DFT results

Calculations on PdTi3Pt4Si2Ge2 (space group I4mm, no. 107) with DFT-r2SCAN yield a mean atomic volume of 15.7 Å3/atom.
Calculations on Cu3Au4 (space group I4/mmm, no. 139) with EAM (force field) (remark: doubtful: it relaxed to a cell whose proportions differ from the given one's by over 8%) yield a mean atomic volume of 14.4 Å3/atom.
With MACE-MPA-0 (machine-learned potential), we obtain for ZrCaGe2O7 (space group C2, no. 5) a mean atomic volume of 13.9 Å3/atom.
With DFT-HSE06, we obtain for Zr3PdNiCuAl3 (space group P-6) a mean atomic volume of 16.7 Å3/atom.
With PET-OMat-S (machine-learned potential), we obtain for B4P3Sb (space group I-42m, no. 121) a mean atomic volume of 13.1 Å3/atom.
Calculations on Mn3MoTi2 (space group P4/mmm, no. 123) with PET-OMat-S (machine-learned potential) yield a mean atomic volume of 13.2 Å3/atom.
With DFT-HSE06, we obtain for SnAu2BaSe3S (space group P1, no. 1) a mean atomic volume of 29.6 Å3/atom.
Calculations on ordered LiBa0.5Sr0.25Ca0.25Bi (space group C2/m, no. 12) with DFT-PBEsol yield a mean atomic volume of 29.2 Å3/atom.